At the r2SCAN level, NbFe$_4$Pt [F$\bar{4}$3m, #216] shows a permittivity at 633 nm (ε1) of -0.31 and a permittivity at 633 nm (ε2) of 29.
At the r2SCAN level, NbNi4Au [F-43m] shows a permittivity at 633 nm (ε1) of -5.1 and a permittivity at 633 nm (ε2) of 22.